Calculated properties

hexafluoroacetylacetone (enol) adsorbed on bare Ti(0001), coverage 0.84 per nm², reacted: split into C5HO2F4 (on Ti), 2 × F (on Ti) and H (on Ti), 1 O-H and 2 C-F bonds opened
functional: vdW-DF2
remark: the same calculation in r2SCAN+rVV10 missed its lab check; other products may be lower
energy of reactive adsorption from the gas phase, negative for exothermic adsorption: -11.46 eV